- Ru$_2$VGa intermetallic in Cmcm, no. 63: GGA-PBE magnetic moment 0.00 μB/atom
- LiAsP2O7 in P21/c: r2SCAN meta-GGA formation energy -2.08 eV/atom
- KSbO$_2$ in C2/c, no. 15: r2SCAN meta-GGA density 4.24 g/cm³, energy above competing phases -47 meV/atom
- NaLi4LuSi2O8 in Pbcm: r2SCAN meta-GGA magnetic moment 0.00 μB/atom
- InTe (indium telluride) in R3m, no. 160: r2SCAN+rVV10 theoretical Kane energy of the transition across the least direct gap 3.06 eV
- Zr$_6$NiTe$_2$ (zirconium nickel telluride) in P$\bar{6}$2m, no. 189: r2SCAN meta-GGA share of sunlight that a flat surface absorbs 44 %, plasmonic quality −ε1/ε2 at 350 nm 0.02, reflectance at 350 nm 47 %, transmittance of daylight through a film 10 nm thick 23 %, contrast of the reflectance between polarisations at 350 nm 1 points, ratio of the second-greatest to the greatest of the three principal plasma energies 0.22
- K$_2$Se$_3$ (potassium selenide) in Cmc2$_1$, no. 36: r2SCAN+rVV10 lowest optical vibration 53 cm⁻¹, highest vibration at Γ, with the longitudinal shift 252 cm⁻¹, total width of the hyperbolic ranges 79 cm⁻¹
- NaZn4P3 in R-3m: r2SCAN meta-GGA density-of-states mass of the electrons 1.58 mₑ, electron mass in the lightest direction 0.26 mₑ, electron mass in the heaviest direction 0.45 mₑ, electrons' distance to the next band at their edge 1.15 eV, density-of-states mass of the holes 1.09 mₑ, hole mass in the lightest direction 0.39 mₑ
- LiTc$_2$Rh$_3$ intermetallic in P$\bar{6}$m2, no. 187: anisotropic Eliashberg theory in PBEsol superconducting temperature by anisotropic Eliashberg theory 4.2 K
- ScNbNi$_2$P$_{16}$ (scandium niobium nickel phosphide) in P312, no. 149: r2SCAN meta-GGA lowest optical vibration at Γ 140 cm⁻¹, highest vibration at Γ, without the longitudinal shift 447 cm⁻¹
- Cs$_2$RbHgH$_4$F in I4/mcm, no. 140: HSE06 hybrid DFT theoretical band gap 4.52 eV
- ScSbO$_4$ in Cmmm, no. 65: r2SCAN meta-GGA volume 11.8 Å³/atom
- Ba2CdH6 in Fm-3m, gap: own, wavelength: 589, thickness: 500: r2SCAN with independent particles and LDA's gap electronic permittivity by independent particles 6.04
- TlMnCrCl$_6$ (thallium manganese chromium chloride) in F$\bar{4}$3m, no. 216: r2SCAN+U+rVV10 electron effective mass 0.65 m_e
- Rb$_2$Zr$_2$O$_5$ (rubidium zirconium oxide) in C2/m, no. 12: HSE06 hybrid DFT theoretical band gap 5.26 eV
- NaBe$_4$P$_3$ (sodium beryllium phosphide) in P$\bar{3}$m1, no. 164: r2SCAN+rVV10 magnetic moment 0.00 μB/atom